According to r²SCAN, Rh3Zn7 in C2/m has an electrons per atom (filled shells, Rh 4d) of 8.8, a band centre from the Fermi level (filled shells, Rh 4d) of -2.46 eV, an electrons per atom (filled shells, Zn 3d) of 10 and a band centre from the Fermi level (filled shells, Zn 3d) of -7.62 eV.
At the r²SCAN level, ordered La2In0.75Ga0.25 in Cmc21 shows an electrons per atom (filled shells, In 5p) of 2.1, a band centre from the Fermi level (filled shells, In 5p) of -1.36 eV, an electrons per atom (filled shells, Ga 4s) of 1.2, a band centre from the Fermi level (filled shells, Ga 4s) of -5.90 eV, an electrons per atom (filled shells, Ga 4p) of 2.1 and a band centre from the Fermi level (filled shells, Ga 4p) of -1.45 eV.
According to r²SCAN, Ni3Zn2Ge in Cmmm has an electrons per atom (filled shells, Ni 3d) of 9.0, a band centre from the Fermi level (filled shells, Ni 3d) of -2.04 eV, an electrons per atom (filled shells, Zn 3d) of 10, a band centre from the Fermi level (filled shells, Zn 3d) of -7.58 eV, an electrons per atom (filled shells, Ge 4s) of 1.5 and a band centre from the Fermi level (filled shells, Ge 4s) of -10.01 eV.
According to r2SCAN+rVV10, BiCdO2Cl in P21/m has an electrons per atom (filled shells, Bi 6s) of 1.7, a band centre from the valence band top (filled shells, Bi 6s) of -7.90 eV, an electrons per atom (filled shells, Bi 6p) of 1.5, a band centre from the valence band top (filled shells, Bi 6p) of -2.91 eV, an electrons per atom (filled shells, Cd 4d) of 9.9 and a band centre from the valence band top (filled shells, Cd 4d) of -6.45 eV.
At the r2SCAN+rVV10 level, C8H6O6Pb in P-1 shows an electrons per atom (filled shells, C 2p) of 2.5, a band centre from the valence band top (filled shells, C 2p) of -5.14 eV, an electrons per atom (filled shells, O 2p) of 4.7 and a band centre from the valence band top (filled shells, O 2p) of -3.81 eV.
At the r²SCAN level, La5AgAl4 in P4/mmm shows an electrons per atom (filled shells, Al 3p) of 1.9 and a band centre from the Fermi level (filled shells, Al 3p) of -1.49 eV.
At the r2SCAN+rVV10 level, K2SiP2 in Ibam shows an electrons per atom (filled shells, K 3p) of 6.0, a band centre from the valence band top (filled shells, K 3p) of -14.61 eV, an electrons per atom (filled shells, Si 3p) of 2.5, an electrons per atom (filled shells, P 3p) of 4.2 and a band centre from the valence band top (filled shells, P 3p) of -2.26 eV.
According to r²SCAN, HfTi2Ir3 in P4/mmm has an electrons per atom (filled shells, Hf 5d) of 3.0, a band centre from the Fermi level (filled shells, Hf 5d) of -3.11 eV, an electrons per atom (filled shells, Ti 3d) of 2.8, a band centre from the Fermi level (filled shells, Ti 3d) of -3.25 eV, an electrons per atom (filled shells, Ir 5d) of 7.9 and a band centre from the Fermi level (filled shells, Ir 5d) of -3.80 eV.
At the r2SCAN+U level, Fe2BP3O12 in P63/m shows an electrons per atom (filled shells, O 2p) of 5.1 and a band centre from the valence band top (filled shells, O 2p) of -2.99 eV.
According to r²SCAN, HfZn11Al in C2/m has an electrons per atom (filled shells, Hf 5d) of 3.9, a band centre from the Fermi level (filled shells, Hf 5d) of -2.24 eV, an electrons per atom (filled shells, Zn 3d) of 10, a band centre from the Fermi level (filled shells, Zn 3d) of -8.14 eV, an electrons per atom (filled shells, Al 3p) of 3.6 and a band centre from the Fermi level (filled shells, Al 3p) of -4.61 eV.
At the r2SCAN+rVV10 level, Pb3SeS2 in C2/c shows an electrons per atom (filled shells, Pb 6s) of 1.9, a band centre from the valence band top (filled shells, Pb 6s) of -7.50 eV, an electrons per atom (filled shells, Pb 6p) of 1.5, an electrons per atom (filled shells, Se 4p) of 4.6, a band centre from the valence band top (filled shells, Se 4p) of -2.56 eV and an electrons per atom (filled shells, S 3p) of 4.7.
According to r2SCAN+U, FeAlO(PO4) in P21/c has an electrons per atom (filled shells, O 2p) of 5.2 and a band centre from the valence band top (filled shells, O 2p) of -4.65 eV.